First-principles data

With r2SCAN shifted to the HSE06 gap, we obtain for Cs4Np3Si4O17 (C2/m) an ideal solar cell efficiency η (thickness L = 0.5 μm, direct absorption) of 15.5 %.
With r2SCAN+rVV10 shifted to the HSE06 gap, we obtain for C14H16N2O3S (Pc) an ideal solar cell efficiency η (thickness L = 0.5 μm, direct absorption) of 1.7 %.